First-principles data

1. GeS<sub>2</sub> in non-crystalline form, reaction S-S + HF → S-F + H-S of one molecule with one S-S bond, at one 2.06 Å bond picked for a low transition state, with the attacked S bonded to 2 S, and the leaving S to 1 S and 1 Ge at an angle of 96° to the bond: r²SCAN+rVV10 (remark: not checked against measurements; a learned potential made the glass) E(pre-reaction complex) − E(empty glass) − E(free molecule) -0.36 eV
2. hydrogenated a-SiC containing 42 atom % H (Si<sub>40</sub>C<sub>44</sub>H<sub>60</sub> supercell), reaction Si-CH3 + HCl → Si-Cl + CH4 of one molecule with one Si-CH3 bond, at one 1.88 Å bond picked for a low transition state and as typical, with the attacked Si bonded to 4 C, and the leaving C to 3 H and 1 Si at angles of 106°, 108° and 120° to the bond: PBE0-D3(BJ) on r²SCAN+rVV10 geometries (remark: not checked against measurements; the glass is a bond-switching model) E(pre-reaction complex) − E(empty glass) − E(free molecule) 0.19 eV
3. HfSiO<sub>4</sub> in non-crystalline form, reaction Hf-O + H2O → Hf-OH + H-O of one molecule with one Hf-O bond, at one typical 1.98 Å bond of the attacked HfO6 unit, leaving O attached to 1 Si and 1 Hf, its other bond at 134° to this one: r²SCAN+rVV10 (remark: not checked against measurements; a learned potential made the glass; other bonds change too; the search is unsure in glasses with a metal) E(pre-reaction complex) − E(empty glass) − E(free molecule) -1.27 eV
4. organosilicate glass (SiCOH) with 25% of its bridges as Si-CH<sub>2</sub>-Si (Si<sub>32</sub>C<sub>16</sub>O<sub>48</sub>H<sub>32</sub> model), reaction Si-O + NH3 → Si-NH2 + H-O of one molecule with one Si-O bond, representative scissile bond of 1.62 Å, attacked Si center 4-fold coordinated by O, departing O 2-fold by Si with a bond angle of 136°: PBE0-D3(BJ) on r²SCAN+rVV10 geometries (remark: not checked against measurements; the glass is a bond-switching model) E(pre-reaction complex) − E(empty glass) − E(free molecule) -0.15 eV